Formula & Space group & Method & Result \\
\hline
YScCTe & P$\bar{3}$m1 & r2SCAN & zz component of the Te electric-field-gradient tensor in its principal axis system 8.26 ×10²¹ V/m²; asymmetry parameter η of the Te EFG tensor 0.00 \\
K3GdGe3O8(OH)2 & Pnma & r2SCAN & effective DOS N$_{v}$ (T = 300 K) 2.7e+20 cm^-3; E(VB) − E(VB−1) in the spin channel of the valence-band maximum 0.00 eV; absolute energy difference between the majority- and minority-spin VBMs 0.22 eV \\
CaTiGeO$_{5}$ & C2/c & HSE06 & calculated band gap E$_{g}$ 4.48 eV \\
LaInGa & P3m1 & r2SCAN & occupation n_5p per In atom 2.1; DOS-weighted average of E − E$_{F}$ over occupied In 5p states -2.23 eV; occupation n_4s per Ga atom 1.1; DOS-weighted average of E − E$_{F}$ over occupied Ga 4s states -6.46 eV; occupation n_4p per Ga atom 2.2; DOS-weighted average of E − E$_{F}$ over occupied Ga 4p states -2.13 eV \\
RbLiZnPo$_{2}$ & I$\bar{4}$m2 & r2SCAN+rVV10 & E$_{f}$ -0.82 eV per atom \\
Sr2PdZrO6 & P21/c & HSE06 & calculated band gap E$_{g}$ 2.96 eV \\
Fe(NH3)2PO4 & Pnma & r2SCAN+U & highest spin moment in any atom-centred sphere 4.02 Bohr magnetons; altermagnetic stabilisation energy, min E$_{other}$ − min E$_{AM}$ -9.5 meV per magnetic atom \\
Pd$_{3}$InSn$_{2}$ & Cmcm & r2SCAN & average QTAIM atomic volume of Pd 20.1 Å³; average QTAIM atomic volume of In 19.4 Å³; average QTAIM atomic volume of Sn 20.6 Å³ \\
Cs$_{4}$Mg$_{3}$H$_{10}$ & Cmce & HSE06 & calculated smallest direct gap 4.41 eV; calculated fundamental gap including spin–orbit effects 4.27 eV \\
Mg$_{3}$Pd$_{2}$In$_{9}$ & Immm & r2SCAN & average QTAIM atomic volume of Mg 9.1 Å³; average QTAIM atomic volume of Pd 23.3 Å³; average QTAIM atomic volume of In 27.2 Å³ \\
AgNiCl4 & P2/m & r2SCAN+U+rVV10 shifted to the HSE06 gap & calculated absorption threshold measured from the band-gap energy 0.24 eV; optical absorption edge at 10 μm⁻¹ (direct transitions only) 1.18 eV; α$_{direct}$ at λ = 589 nm 6.2 per μm; ideal solar cell efficiency for a 0.5 μm thick absorber with direct absorption only 24.4 % \\
PtIrI$_{6}$Br & P312 & r2SCAN+rVV10 & distance between the nearest iridium and iodine atoms 2.67 Å; distance between the nearest platinum and iodine atoms 2.69 Å; distance between the nearest iodine and bromine atoms 3.48 Å \\
Sm$_{3}$OsO$_{7}$ & Cmcm & r2SCAN & mean atomic spin moment of osmium including its induced spin density 2.78 Bohr magnetons \\
MoNi$_{4}$Pt$_{3}$ & I4/mmm & r2SCAN & average QTAIM atomic volume of Mo 12.7 Å³; average QTAIM atomic volume of Ni 10.2 Å³; average QTAIM atomic volume of Pt 16.5 Å³ \\
SeF & P1 & r2SCAN+rVV10 & occupation n_4p per Se atom 3.3; centre of gravity of the occupied Se 4p states with respect to the top of the valence band -3.12 eV; occupation n_2p per F atom 5.3; centre of gravity of the occupied F 2p states with respect to the top of the valence band -5.60 eV \\
PuCsBr6 & No. 166 & HSE06 & calculated band gap E$_{g}$ 1.12 eV \\